With a mean-field microkinetic model on optB88-vdW//rev-vdW-DF2 (worse than guessing on published processes), we obtain for the Hf(N(CH3)2)4-then-SiH4 thermal ALD process for HfSi on Si-terminated HfSi(210) (axes b < c < a) (doses: 10 Pa for 2 s then 100 Pa for 10 s, with 5 s purges) (remark: this model missed its lab check; growth from the precursor alone may be false; the model has no sink for the precursor's carbon, so any that stays limits growth; saturation is unsure, as dense layers rebuild the surface; no growth of HfSi, with solid SiC favoured; that may be false, as this functional puts deposition too far uphill; not yet steady) a net Hf loading per cycle at T = 300 °C of 0.013 atoms/nm² and a net Si loading per cycle at T = 300 °C of 0.026 atoms/nm².